Simulation summary

formula & system & functional & remark & result \\
\hline
rock salt Al0.83Sc0.17N with La on 8.33% of the cation sites & stress-free, one quasi-random Al36Sc8La4N48 cell & r2SCAN & the same calculation in HSE06 missed its lab check & computed band-gap energy (counting any defect levels) 1.80 eV \\
polar o-ZrO2 (Pca21) with 12.5% La on the cation sublattice, 3.12% compensating vacancies on the O sublattice and sequential dopant filling of neighboring cation planes normal to the a axis & variable-cell relaxation to zero stress, Zr28La4O62 supercell & HSE06 on r2SCAN+rVV10 geometries & not checked against measurements; a more distorted form of the stress-free polar phase is lower & computed band-gap energy (counting any defect levels) 5.21 eV \\
polar orthorhombic (Pca21) ZrO2 with Er on 6.25% of the cation sites and compensating vacancies on 1.56% of the O sites & (111) layer biaxially strained by +2%, one Zr30Er2O63 quasirandom cell, no configurational averaging & LDA & not checked against measurements; 4f levels left out & computed band-gap energy (counting any defect levels) 3.40 eV \\
180° wall with an (100) wall plane in the polar o-phase (Pca2_1) of HfO2 & with the tetragonal pattern reversed and the polar layers in register, at -2% biaxial strain across the polar axis & r2SCAN+rVV10 & not checked against measurements & computed band-gap energy (of a single domain, on the supercell's k-mesh) 4.97 eV; computed band-gap energy (with the walls, on the supercell's k-mesh) 4.74 eV; VBM energy measured from the VBM of a single domain 0.13 eV; ΔE_CBM (vs. single domain) -0.09 eV \\
layered hexagonal (held flat) Ga0.75Sc0.25N with Al on 33.3% of the cation sites & stress-free, one quasi-random Ga20Al16Sc12N48 cell & r2SCAN+rVV10 & the same calculation in HSE06 missed its lab check & computed band-gap energy (counting any defect levels) 2.50 eV \\
180° wall with an (010) wall plane in the polar o-phase (Pca2_1) of Hf0.5Zr0.5O2 & with the tetragonal pattern kept and the polar layers shifted by half a cell, cations ordered in planes that alternate along c, at -2% biaxial strain across the polar axis & HSE06 on r2SCAN+rVV10 geometries & not checked against measurements & computed band-gap energy (of a single domain, on the supercell's k-mesh) 5.64 eV; computed band-gap energy (with the walls, on the supercell's k-mesh) 5.57 eV; VBM energy measured from the VBM of a single domain 0.08 eV; ΔE_CBM (vs. single domain) 0.01 eV \\
Mg-Ti co-doped wurtzite AlN with 16.7% Mg and 16.7% Ti on the cation sites & (0001) layer biaxially strained by +1%, one Al32Mg8Ti8N48 quasirandom cell, no configurational averaging & HSE06 on r2SCAN+rVV10 geometries & this method missed its lab check & computed band-gap energy (counting any defect levels) 2.75 eV \\
antipolar orthorhombic (Pbca) HfO2 with Si on 6.25% of the cation sites, with the dopants filling adjacent cation planes in turn, normal to the polar phase's c axis & variable-cell relaxation to zero stress, Hf30Si2O64 supercell & HSE06 on r2SCAN+rVV10 geometries & not checked against measurements & computed band-gap energy (counting any defect levels) 5.82 eV \\